DFT results

Y-doped polar orthorhombic HfO2 (Pca2₁) with Y on 6.25% of cation sites and charge-compensating vacancies on 1.56% of O sites, stress-free, one quasi-random Hf30Y2O63 cell, single domain, axis 1 the long one and 3 along the polarization as counted from fluorite | PBEsol (remark: not checked against measurements) | stiffness coefficient C44 85 GPa | stiffness coefficient C55 81 GPa | stiffness coefficient C66 118 GPa